Computed values

Crystal & System & Theory & Remark & Areal density of contacts from the film's O to the electrode's Mo [per nm²] & Shortest length of contacts from the film's O to the electrode's Mo [Å] & Mean length of contacts from the film's O to the electrode's Mo [Å] & Areal density of contacts from the film's Hf to the electrode's Mo [per nm²] & Shortest length of contacts from the film's Hf to the electrode's Mo [Å] & Mean length of contacts from the film's Hf to the electrode's Mo [Å] \\
\hline
polar Pca2_1 HfO$_2$(001) slab between the (110) faces of two molybdenum electrodes shorted together & 8 cation planes thick, bcc Mo strained to fit the film, abrupt single-domain model, polarization counted from cubic fluorite, with 1/2 H added for each outermost cation at its top interface, polarized toward the top interface, at the interface that the polarization points away from & r2SCAN+rVV10 & not checked against measurements & 19.1 & 2.06 & 2.19 & 28.0 & 2.94 & 3.43 \\